Simulation summary

crystal; space group; case; functional; remark; result
V4AlB5; Amm2; -; PET-MAD-S 1.6 (machine-learned potential); -; "G_Hill 159.1 GPa; isotropic Young's modulus in the Voigt–Reuss–Hill (VRH) scheme 374.7 GPa; maximum phonon frequency at Γ (simulation cell) 879.5 cm⁻¹; ν_VRH 0.178; speed of sound (longitudinal, polycrystalline) 9.022 km s⁻¹; transverse sound velocity v_t of the polycrystalline aggregate 5.648 km s⁻¹"
monoclinic GaIn6P4As3; No. 8; tin at the arsenic position (next to 4 In), 1 of 9 replaced; r2SCAN-L; doubtful: it includes the strain energy of another functional's geometry; ΔE_sub 1.67 eV
monoclinic Ag2Mg3Sr2; No. 12; -; PBEsol; -; density of states within about 0.4 eV of the Fermi energy 0.542 states/eV per atom
orthorhombic AuAsTe; No. 29; -; PET-MAD-S 1.6 (machine-learned potential); doubtful: it includes the strain energy of another functional's geometry; formation enthalpy -0.02 eV per atom
monoclinic ordered Rb0.5K0.5N2; No. 12; (0 1 0) face, 4.4 Å thick film; PBEsol; -; WF 1.51 eV
hexagonal Sn3In; No. 194; (0001) face, 5.5 Å thick film; WC; -; WF 4.25 eV
Fe2Ni5; C2/m; (100) surface, 5.0 Å film; PBEsol; -; "density of states within about 0.2 eV of the Fermi energy 1.215 states/eV per atom; electron spin polarization in an energy window around E_F -70.25 %; highest spin magnetic moment among all atomic sites 2.753 Bohr magnetons"
Ba2Zn3In2; C2/m; Ga substituting for Zn (4-fold site), 1 in 12; HSE06; -; ΔE_sub -0.48 eV